First-principles data

Calculations on the (11-20) facet of Mo3Ru2Ni [P-6m2, #187] (8.2 Å thick film) with DFT (r2SCAN) yield a surface energy σ of 2.7 J/m².
With HSE03, we obtain for the (110) facet of Sr2Nb2O7 [C2/m, #12] (11.2 Å thick film) (remark: doubtful: it includes the strain energy of another functional's geometry) a surface energy σ of 0.5 J/m².
Calculations on the (001) facet of LaRhSn2 [Cmcm, #63] (9.2 Å thick film) with r2SCAN+SOC (remark: doubtful: it includes the strain energy of another functional's geometry) yield a surface energy σ of 1.0 J/m².
Calculations on the (100) facet of WV2O6 [P42/mnm, #136] (4.6 Å thick film) with DFT (PBEsol) yield a surface energy σ of 1.2 J/m².
With DFT (r2SCAN), we obtain for the (001) facet of Ru5AuGa6 [Immm, #71] (6.4 Å thick film) a surface energy σ of 1.9 J/m².
Calculations on the (100) facet of Cd2OSe [Pnma, #62] (12.0 Å thick film) with DFT (PBEsol) yield a surface energy σ of 0.5 J/m².
With HSE03, we obtain for the (100) facet of YRu2CP [Cmcm, #63] (5.6 Å thick film) (remark: doubtful: it includes the strain energy of another functional's geometry) a surface energy σ of 2.2 J/m².
With DFT (PBEsol), we obtain for the (110) facet of W2MoCo3 [Pmm2, #25] (6.4 Å thick film) a surface energy σ of 2.9 J/m².
Calculations on the (101) facet of Ta5WRu4 [P4/mmm, #123] (9.4 Å thick film) with hybrid DFT (HSE06) (remark: doubtful: it includes the strain energy of another functional's geometry) yield a surface energy σ of 3.0 J/m².
Calculations on the (110) surface of Ta5Nb3 [P4/mmm] (4.6 Å film) with hybrid DFT (HSE06) (remark: doubtful: it includes the strain energy of another functional's geometry) yield a surface energy σ of 2.5 J/m².
Calculations on the (100) facet of BaMgCuAs2 [I-4m2, #119] (6.3 Å thick film) with WC (remark: doubtful: it includes the strain energy of another functional's geometry) yield a surface energy σ of 1.0 J/m².
Calculations on the (010) facet of MgHg2Te3 [Imm2, #44] (13.8 Å thick film) with DFT (r2SCAN) yield a surface energy σ of 0.2 J/m².
Calculations on the (100) facet of LuAg4 [I4/m, #87] (9.9 Å thick film) with vdW-DF (remark: doubtful: it includes the strain energy of another functional's geometry) yield a surface energy σ of 1.2 J/m².
With DFT-LDA, we obtain for the (001) facet of La2Pd2Au3 [C2/m, #12] (6.7 Å thick film) (remark: doubtful: it includes the strain energy of another functional's geometry) a surface energy σ of 1.5 J/m².
Calculations on the (0001) surface of Ir3Al4 [R-3m] (13.5 Å film) with DFT-LDA (remark: doubtful: it includes the strain energy of another functional's geometry) yield a surface energy σ of 1.8 J/m².
With DFT (PBEsol), we obtain for the (110) facet of HfAg4Zn5 [P4/mmm, #123] (6.5 Å thick film) a surface energy σ of 1.2 J/m².